Mg3Zr4 (space group I4/mmm) was studied in EAM (force field), where its GH equals 28.65 GPa, its VRH Young's modulus equals 76.75 GPa, its C11 equals 139.5 GPa, its C12 equals 41.28 GPa, its C13 equals 66.21 GPa and its C33 equals 94.67 GPa. Zn substituting for Ga in Sc5Ga2Te (space group Fmmm) (1 in 8) was studied in DFT (r2SCAN), where its near-Fermi-level density of states (DOS, window half-width ≈ 0.4 eV) equals 1.058 states/eV per atom. Ba4Cu4TeSSe4 (space group P-1) was studied in DFT (LDA) (remark: doubtful: it includes the strain energy of another functional's geometry), where its formation enthalpy equals -1.13 eV atom⁻¹. Neutral Bi_{Ba} in Ba4BiP (space group P4/mmm) (24-atom simulation cell) was studied in WC, where its near-Fermi-level density of states (DOS, window half-width ≈ 0.4 eV) equals 0.754 states/eV per atom. Within DFT (LDA), a (10-10)-oriented surface of In5Bi (space group R32) (6.6 Å thin film) (remark: doubtful: the cells may differ in a second way, such as a distortion that only some of them made, so their differences needn't come from the stated change) is found to have a work function of 4.14 eV. Ni4Ag5 (space group I4/mmm) was studied in DFT (r2SCAN), where its average volume per atom equals 14.4 Å³/atom. Within DFT (r2SCAN), a (100)-oriented surface of MgHgZnS3 (space group Imm2) (7.9 Å thin film) is found to have a γ_surf of 0.45 J m-2. Within BEEF-vdW, RbLiPdF6 (space group P312) (remark: doubtful) is found to have a CBM effective mass of 6.92 m₀.